| crystal | space group | theory | result |
|---|---|---|---|
| Sc2Pd3Au4 | C2/m | r2SCAN | interband contribution to ε_2 at 0.5 eV 52; interband contribution to ε_2 at 0.75 eV 29; interband contribution to ε_2 at 1 eV 32; interband contribution to ε_2 at 1.25 eV 22; interband contribution to ε_2 at 1.5 eV 15; interband contribution to ε_2 at 2 eV 17 |
| Y8CSe4S3 | R-3m | r2SCAN | interband contribution to ε_2 at 3 eV 2.8; interband contribution to ε_2 at 5 eV 5.6 |